First-principles data

LaMg6Cu6 (Immm) by r²SCAN → mean Bader charge (La) 1.05 e, mean Bader charge (Mg) 1.37 e, mean Bader charge (Cu) -1.52 e
HfCoSi (Cmcm) by r²SCAN → nearest neighbours (Co–Si) 2.31 Å, nearest neighbours (Hf–Si) 2.69 Å
BaU2N4 (Fd-3m) by r²SCAN → energy above hull 0.0 meV/atom, cohesive energy 6.14 eV/atom, density 8.70 g/cm³, formation energy with spin-orbit coupling -1.592 eV/atom
BiPtTe (P213) by r2SCAN+rVV10 → interband ε2 (3 eV) 17, interband ε2 (5 eV) 7.9
CaY5Ru4 (P4/mmm) by r²SCAN → nearest neighbours (Y–Ru) 2.87 Å, nearest neighbours (Ca–Ca) 3.42 Å
BaSr2AsN (P4/mmm) by r2SCAN+rVV10 → states at the Fermi level per eV per atom of its element (Ba 5d) 0.003, states at the Fermi level per eV per atom of its element (Sr 4d) 0.005, states at the Fermi level per eV per atom of its element (As 4s) 0.001, states at the Fermi level per eV per atom of its element (As 4p) 0.00, states at the Fermi level per eV per atom of its element (N 2p) 0.029
La6Ge2Si (Immm) by r²SCAN → absorption of a small sphere in water (400 to 700 nm) 16 μm²/μm³, absorption of a small sphere in water (700 to 1350 nm) 4.7 μm²/μm³
Cr3SiB4 (Pmmm) by r²SCAN → plasma frequency 2.53 eV, rms Fermi velocity 2.59 ×10⁵ m/s, resistivity times mean free path 21.1 ×10⁻¹⁶ Ω m², lowest plasma frequency 1.90 eV, highest plasma frequency 3.15 eV, resistivity times mean free path along best axis 14.1 ×10⁻¹⁶ Ω m²
Ac2Ti2O5S2 (I4/mmm) by r2SCAN + spin-orbit coupling → r2SCAN gap with the coupling 1.02 eV
Cu2BeSiTe4 (I-42m) by r2SCAN+rVV10 → band centre from the valence band top (filled shells, Te 5p) -3.74 eV
Ba2Cu3ScO6 (P4/mmm) by r²SCAN → formation energy -2.06 eV/atom
AgMnF6 (P-1) by r2SCAN+U → magnetisation 0.23 T